crystal, case, method, remark, "log10 of the backward rate constant in s⁻¹ (300 °C, per site at unit coverages)"
the reaction SiH4* → SiH3* + H* on Mo(110) precovered with 6.2 I per nm², 1.12 nm² cell, harmonic transition-state theory on RPBE//rev-vdW-DF2, an adsorbed state may be short-lived; the saddle is mainly another motion than the bond's breaking, 3.1